Compound; Space group; System; Theory; Remark; Result
hydrogen-terminated silicon (110) with one Si-H bond per top-layer atom; -; etch step (*Si)(*SiH)2SiI + I2(g) → (*Si)(*SiH)SiI2 + *SiHI (I2 breaking the Si-Si chain bond), supercell cross-section 1.25 nm²; transition-state theory on HSE06-D3(BJ)//r2SCAN+rVV10; "r2SCAN+rVV10 missed its lab check on barriers; a lower path may exist"; "base-10 logarithm of the reaction rate in s⁻¹ per unoccupied site, starting from the gaseous reactant at 1 Torr and 25 °C -28.9; base-10 logarithm of the reaction rate in s⁻¹ per unoccupied site, starting from the gaseous reactant at 1 Torr and 250 °C -16.0; base-10 logarithm of the reaction rate in s⁻¹ per unoccupied site, starting from the gaseous reactant at 1 Torr and 600 °C -9.0; log10(k/s⁻¹) for barrier crossing from the adsorbed state at 25 °C -26.7; log10(k/s⁻¹) for barrier crossing from the adsorbed state at 250 °C -10.2; log10(k/s⁻¹) for barrier crossing from the adsorbed state at 600 °C -1.4"
the gas-phase silylation GeH4 + Si2Cl6 → GeH3SiCl3 + SiHCl3; -; -; ωB97X-D3(BJ); -; "entropy of reaction at 298 K and 1 bar 35.3 J/(mol K); ΔZPE_rxn 4.1 kJ/mol"
a single Co adatom at an A step (with a square microfacet) of Pd(111); -; -; transition-state theory on r2SCAN+rVV10 with PBEsol's prefactor; "this method missed its lab check on barriers; the adatom is metastable, as it's lower once it enters or rearranges the surface; the slab's magnetism may be an artefact"; "per-path rate constant for interlayer hopping down the step at 25 °C 1700 s⁻¹; per-path rate constant for interlayer hopping down the step at 100 °C 120000 s⁻¹; per-path rate constant for interlayer hopping down the step at 250 °C 1.6e+07 s⁻¹; per-path rate constant for interlayer hopping down the step at 400 °C 2.4e+08 s⁻¹"
rutile TiO2; P42/mnm; vanadium (V, which isn't a vacancy) on Ti's site, charge 0, spin 1/2, about C2v symmetry, nucleus: O with 1 V at 1.73 Å and 2 Ti at 2.11 to 2.12 Å, 1.73 Å from the atom with the most spin; HSE06; its structure isn't quite that of the measured centre; "isotropic ¹⁷O hyperfine constant A_iso 9.77 MHz; uniaxial hyperfine constant b of the oxygen-17 nucleus (A∥ = a + 2b) 2.83 MHz; eQV_zz/h at the ¹⁷O nucleus 1.23 MHz; η 0.69; N↑ − N↓ in the atom's Voronoi cell -0.054 electrons; s-projected spin magnetization within the atom's PAW sphere -0.002 electrons"
SiH3N(CH3)2* dissociation into SiH2N(CH3)2* and H* on the Si-terminated (112) surface of tetragonal MoSi2 with 14.5 preadsorbed F atoms per nm²; -; cell cross-section 1.24 nm^2; harmonic transition-state theory on rev-vdW-DF2; "this method missed its lab check on clean surfaces' barriers; the layer has a lower arrangement that the search missed; the barrier may be too high, as the path starts above the reactants' lowest state; the surface itself rearranges; the layer rearranges into a higher form than its reference, and a lower one may exist; may include a further rebuilding of the surface; may be too fast, as any rise to the separated fragments isn't counted"; log10 of the reactive uptake coefficient at 300 °C, excluding site blocking by the layer -9.4
ZnTe (F-43m) with a substitutional lithium concentration of 1.1×10²¹ cm⁻³ (6.25% of the zinc sublattice); -; periodic doping, neutral charge state, lattice vectors held at pristine r2SCAN+rVV10 values, SOC off; LAK on r2SCAN geometries; the same calculation in HSE06 missed its lab check; "computed shift in band-gap energy when the undoped host is given as many holes, balanced by a uniform negative background charge 0.005 eV; absorption-edge blueshift for the pristine host with as many holes and a uniform compensating background 0.458 eV; hole effective mass from the plasma frequency (undoped host in jellium, same p) 0.552 m_e; unscreened free-carrier plasma energy of the dopant-free host under p-type jellium doping to the same carrier concentration 1.67 eV"
amorphous In-Ga-Zn oxide (In:Ga:Zn = 2:3:1); -; "O atom (bonded to 2 Ga and 2 Zn; 2.64 Å from the defect) at an O vacancy holding one H (charge -1; as H on metal; the missing O was bonded to 1 In and 2 Ga; nearest metals In at 1.8 Å, Ga at 1.8 Å, Ga at 2.4 Å, Zn at 2.8 Å and In at 2.9 Å)"; LAK on r2SCAN geometries; "such values missed their lab check; a learned potential made the glass; metals trap two of the electrons, and in HSE06 such forms are almost never as stable as charge +1"; ¹⁷O C_Q 2.17 MHz
GaN(10-10) carrying 4.1 × 10¹⁴ HCl cm⁻² on a termination of one NH2 per top Ga and one H per top N; -; 0.99 nm^2 surface supercell; r2SCAN+rVV10; -; mean Bader charge (added Cl held by hydrogen bonds alone) -0.75 e
interstitial Ru in amorphous MgAl2O4; -; charge state +4, averaged over the lowest-energy site in each cell; r2SCAN; "this method missed its lab check; a learned potential made the glass"; distance between Ru and the closest atom 1.96 Å
otherwise clean Si0.5Ge0.5(001)(2×1) of an unrelaxed epilayer lattice-locked to silicon, −2.0% biaxial strain; -; "reaction SnH3* → SnH2* + H* (decomposition of an adsorbed fragment; the group's H moves to a surface Si atom that is three or more bonds from its site, and its Sn atom bonds to a surface Si atom that is two bonds from its site) at the two atoms of one dimer (Si-SnH3 and Si-H), periodic surface cell, 2.36 nm²"; RPBE//r2SCAN+rVV10; "not checked against measurements; a state with two lone dangling bonds may have a lower, spin-polarized form; one random arrangement of the alloy"; reaction energy, E(products) − E(reactants) -0.74 eV
one In atom on free-standing graphene with a single C vacancy, at 2% biaxial tension; -; where it lands, in a periodic sheet of 71 atoms; r2SCAN+rVV10; -; WF, atom side 4.45 eV
the aqueous cleavage of the Si-O bond of SiF3-OSiH3 (a cluster model of SiO2) by H3PO4; -; 4 further explicit waters, etchant at 1 mol/L, associative path; ωB97M-V/SMD//B3LYP-D4; "this method missed its lab check; the change with temperature is unreliable"; "maximum Gibbs energy rise from the reactants or any minimum to a later transition state at 80 °C 50.8 kJ/mol; base-10 logarithm of the per-bond Eyring rate in s⁻¹ at 80 °C and an etchant concentration of 1 mol L⁻¹ 5.4; maximum Gibbs energy rise from the reactants or any minimum to a later transition state at 160 °C 68.3 kJ/mol; base-10 logarithm of the per-bond Eyring rate in s⁻¹ at 160 °C and an etchant concentration of 1 mol L⁻¹ 4.7"
a-In–Ga–Zn–O with cation ratio In:Ga:Zn = 1:1:2; -; Ga atom (bonded to 4 O at 1.82 to 1.90 Å), pristine, quenched model 7; HSE06 on r2SCAN geometries; "such values missed their lab check; a learned potential made the glass; the sign means little, as η is near 1"; ⁷¹Ga C_Q 11.2 MHz
gaseous Ru(Me-amd)2(CO)2; -; name: dicarbonylbis(N,N'-dimethylacetamidinato)ruthenium; binary-encounter-Bethe (BEB) theory on G0W0 levels//ωB97X-D3(BJ); not checked against measurements; "total ionization cross section at an incident electron energy of 50 eV 42.8 Å²; total ionization cross section at an incident electron energy of 70 eV 45.5 Å²; total ionization cross section at an incident electron energy of 100 eV 44.6 Å²; total ionization cross section at an incident electron energy of 200 eV 35.9 Å²; total ionization cross section at an incident electron energy of 500 eV 21.3 Å²; total ionization cross section at an incident electron energy of 1000 eV 13.0 Å²"
TiC; Fm-3m; S migration by the interstitial mechanism, at rest S takes a site of C and pushes that atom out, at the highest saddle for diffusion in three dimensions, S next to 2 C and 2 Ti; r2SCAN; -; "energy ħω of the lower of the two S modes transverse to the diffusion path (frozen lattice) 53 meV; higher S vibrational frequency ħω normal to the jump path in a rigid host lattice 82 meV"
amorphous In-Ga-Zn oxide (In:Ga:Zn = 1:4:1); -; O atom (bonded to 1 In and 2 Ga at 1.82 to 2.12 Å), defect-free, quenched sample 3; HSE06 on r2SCAN geometries; "such values missed their lab check; a learned potential made the glass"; ¹⁷O C_Q 5.31 MHz